HSE06 (partly with r²SCAN force constants) + T-matrix and Boltzmann transport run on wurtzite aluminum nitride, H atom occupying a N lattice site, q = +2, defect density 1×10²⁰ cm⁻³, without phonon-carrier scattering, orientational average (remark: the same calculation in r2SCAN missed its lab check on dopants that give free carriers; the defect's scattering is probably a little low) finished: lattice thermal conductivity (LTC) at T = 200 K = 255 W/mK, lattice thermal conductivity (LTC) at T = 400 K = 123 W/mK, lattice thermal conductivity (LTC) at T = 600 K = 85.3 W/mK
HSE06 (partly with r²SCAN force constants) + T-matrix and Boltzmann transport run on zinc-blende gallium(III) arsenide, Cr atom occupying a Ga lattice site, charge state -1, 4 unpaired electrons, free-carrier scattering neglected, defect concentration 1 × 10²⁰ cm⁻³ (remark: the same calculation in r2SCAN missed its lab check on dopants that give free carriers; the defect's scattering is probably a little low; leaves out scattering by the defect's spin or reorientation; rough, as its electronic state depends on the k-points) finished: lattice thermal conductivity (LTC) at T = 200 K = 24.1 W/mK, lattice thermal conductivity (LTC) at T = 400 K = 14.9 W/mK, lattice thermal conductivity (LTC) at T = 600 K = 10.8 W/mK
r²SCAN + T-matrix and Boltzmann transport run on wurtzite zinc(II) oxide (P6₃mc), P atom occupying an O lattice site, charge q = 0, spin moment 1 μ_B, n_def = 1×10²⁰ cm⁻³, orientationally averaged (remark: this method missed its lab check; leaves out scattering by the defect's spin or reorientation; the change in the bonds probably reaches beyond the atoms calculated) finished: lattice thermal conductivity (LTC) at T = 200 K = 40.1 W/mK, lattice thermal conductivity (LTC) at T = 400 K = 22.1 W/mK, lattice thermal conductivity (LTC) at T = 600 K = 14.9 W/mK
r²SCAN + T-matrix and Boltzmann transport run on zinc-blende gallium(III) phosphide (F4̄3m), C atom occupying a P lattice site, net charge -1 per defect, number density 1 x 10^20/cm^3, scattering by free charge carriers excluded (remark: this method missed its lab check on dopants that give free carriers; the defect's scattering is probably a little low) finished: lattice thermal conductivity (LTC) at T = 200 K = 121 W/mK, lattice thermal conductivity (LTC) at T = 400 K = 58.5 W/mK, lattice thermal conductivity (LTC) at T = 600 K = 37.3 W/mK
r²SCAN + T-matrix and Boltzmann transport run on α-Al2O3 (R-3c), interstitial Mg, charge +2, no free-carrier scattering, 1e20 defects/cm³, averaged over directions (remark: this method missed its lab check on dopants that give free carriers; the defect's scattering is probably a little low) finished: lattice thermal conductivity (LTC) at T = 200 K = 56.9 W/mK, lattice thermal conductivity (LTC) at T = 400 K = 23.3 W/mK, lattice thermal conductivity (LTC) at T = 600 K = 15.6 W/mK
PBEsol (partly with r²SCAN force constants) + T-matrix and Boltzmann transport run on boron nitride (F4̄3m), Ni atom occupying a B lattice site, defect conc. 1E20/cm³, zero charge, 3 unpaired e⁻ (remark: the same calculation in r2SCAN missed its lab check; leaves out scattering by the defect's spin or reorientation; from a small supercell, whose images affect the defect strongly) finished: lattice thermal conductivity (LTC) at T = 200 K = 567 W/mK, lattice thermal conductivity (LTC) at T = 400 K = 326 W/mK, lattice thermal conductivity (LTC) at T = 600 K = 272 W/mK
r²SCAN + T-matrix and Boltzmann transport run on cubic boron arsenide, H atom occupying an As lattice site, neutral, H relaxed off-center, defect concentration 1 × 10²⁰ cm⁻³ (remark: this method missed its lab check) finished: lattice thermal conductivity (LTC) at T = 200 K = 137 W/mK, lattice thermal conductivity (LTC) at T = 400 K = 84.6 W/mK, lattice thermal conductivity (LTC) at T = 600 K = 67.7 W/mK
PBEsol (partly with r²SCAN force constants) + T-matrix and Boltzmann transport run on zinc-blende silicon carbide, Ga atom occupying a C lattice site, net charge -1 per defect, number density 1 x 10^20/cm^3, scattering by free charge carriers excluded (remark: the same calculation in r2SCAN missed its lab check on dopants that give free carriers; the defect's scattering is probably a little low; may not be converged in the phonon mesh) finished: lattice thermal conductivity (LTC) at T = 200 K = 268 W/mK, lattice thermal conductivity (LTC) at T = 400 K = 148 W/mK, lattice thermal conductivity (LTC) at T = 600 K = 106 W/mK
PBEsol (partly with r²SCAN force constants) + T-matrix and Boltzmann transport run on zinc-blende boron phosphide (F4̄3m), H atom occupying a P lattice site, neutral, H relaxed off-center, defect concentration 1 × 10²⁰ cm⁻³ (remark: the same calculation in r2SCAN missed its lab check; from a small supercell, whose images affect the defect strongly) finished: lattice thermal conductivity (LTC) at T = 200 K = 234 W/mK, lattice thermal conductivity (LTC) at T = 400 K = 116 W/mK, lattice thermal conductivity (LTC) at T = 600 K = 84.7 W/mK
r²SCAN + T-matrix and Boltzmann transport run on α-gallium(III) nitride, Fe atom occupying a Ga lattice site, 1 × 10^20 defects per cm^3, each with charge +1 and 4 unpaired electrons, no scattering by free carriers, mean over crystal directions (remark: this method missed its lab check on dopants that give free carriers; the defect's scattering is probably a little low; leaves out scattering by the defect's spin or reorientation; sensitive to a small gap between the defect's levels) finished: lattice thermal conductivity (LTC) at T = 200 K = 191 W/mK, lattice thermal conductivity (LTC) at T = 400 K = 106 W/mK, lattice thermal conductivity (LTC) at T = 600 K = 75.0 W/mK
PBEsol (partly with r²SCAN force constants) + T-matrix and Boltzmann transport run on diamond (carbon), substitutional La dopant, net charge -1 per defect, number density 1 x 10^20/cm^3, scattering by free charge carriers excluded (remark: the same calculation in r2SCAN missed its lab check on dopants that give free carriers; from a small supercell, whose images affect the defect strongly) finished: lattice thermal conductivity (LTC) at T = 200 K = 450 W/mK, lattice thermal conductivity (LTC) at T = 400 K = 367 W/mK, lattice thermal conductivity (LTC) at T = 600 K = 338 W/mK
HSE06 (partly with r²SCAN force constants) + T-matrix and Boltzmann transport run on zinc-blende InP (F-43m), interstitial O, neutral, 1e20 defects/cm³ (remark: the same calculation in r2SCAN missed its lab check; rough, as an atom is too loosely held to be harmonic) finished: lattice thermal conductivity (LTC) at T = 200 K = 35.4 W/mK, lattice thermal conductivity (LTC) at T = 400 K = 21.2 W/mK, lattice thermal conductivity (LTC) at T = 600 K = 15.1 W/mK
HSE06 (partly with r²SCAN force constants) + T-matrix and Boltzmann transport run on indium gallium zinc oxide (R3m), Ca atom occupying an In lattice site, ordered host, defect charge -1, defect density 1E20/cm³, carrier scattering of phonons omitted, direction-averaged (remark: the same calculation in r2SCAN missed its lab check on dopants that give free carriers; the defect's scattering is probably a little low; the real, disordered material conducts heat much less well) finished: lattice thermal conductivity (LTC) at T = 200 K = 39.8 W/mK, lattice thermal conductivity (LTC) at T = 400 K = 16.8 W/mK, lattice thermal conductivity (LTC) at T = 600 K = 10.7 W/mK
PBEsol (partly with r²SCAN force constants) + T-matrix and Boltzmann transport run on zinc-blende aluminium phosphide (F4̄3m), W atom occupying an Al lattice site, charge state +1, 2 unpaired electrons, free-carrier scattering neglected, defect concentration 1 × 10²⁰ cm⁻³ (remark: the same calculation in r2SCAN missed its lab check on dopants that give free carriers; the defect's scattering is probably a little low; leaves out scattering by the defect's spin or reorientation) finished: lattice thermal conductivity (LTC) at T = 200 K = 40.7 W/mK, lattice thermal conductivity (LTC) at T = 400 K = 24.7 W/mK, lattice thermal conductivity (LTC) at T = 600 K = 17.8 W/mK
HSE06 (partly with r²SCAN force constants) + T-matrix and Boltzmann transport run on zinc-blende indium(III) arsenide, Er atom occupying an In lattice site, defect conc. 1E20/cm³, charge 0 (remark: the same calculation in r2SCAN missed its lab check) finished: lattice thermal conductivity (LTC) at T = 200 K = 20.8 W/mK, lattice thermal conductivity (LTC) at T = 400 K = 11.6 W/mK, lattice thermal conductivity (LTC) at T = 600 K = 7.94 W/mK
HSE06 (partly with r²SCAN force constants) + T-matrix and Boltzmann transport run on alpha-germanium, substitutional P dopant, net charge +1 per defect, number density 1 x 10^20/cm^3, scattering by free charge carriers excluded (remark: the same calculation in r2SCAN missed its lab check on dopants that give free carriers) finished: lattice thermal conductivity (LTC) at T = 200 K = 88.4 W/mK, lattice thermal conductivity (LTC) at T = 400 K = 43.6 W/mK, lattice thermal conductivity (LTC) at T = 600 K = 28.7 W/mK